Calculations on rhombohedral Ge3C in R3m, No. 160 with DFT (PBE) yield a lattice constant a of 3.663 Å, a lattice constant c of 18.40 Å, a density of 5.357 g/cm³, a mean distance to the nearest neighbour of 2.144 Å and a shortest distance between two atoms of 2.008 Å. With DFT (r2SCAN), we obtain for Cl substituting for N in Nb2CN in Imm2 (1 in 8) a lattice constant a of 3.028 Å, a lattice constant b of 5.793 Å, a lattice constant c of 5.235 Å, a mean distance from the doped site to its 6 nearest neighbours of 2.399 Å and a change in volume per atom of 2.666 %.